Simulation summary

When a surface Ta atom (bonded to 3 N, and to O and 2 C of the adsorbate; 0.1 Å above the adsorbate-free surface's top heavy atom) beside reacted Mo(CO)6 (split into C5MoO5 (on Ta) and CO (on Ta)) on bare θ-TaN(0001), ending in Ta (coverage 1.12 per nm²) is calculated with r2SCAN+rVV10 (remark: the surface is metastable, as it has a lower form; other products may be lower), the Ta-N bond length (min) is 2.22 Å, the distance from Ta to its farthest bonded N neighbor is 2.32 Å, the bond length between surface Ta and adsorbate O is 2.21 Å, the d_min(Ta_surf–C_ads) is 2.25 Å and the longest surface–adsorbate Ta–C bond is 2.27 Å.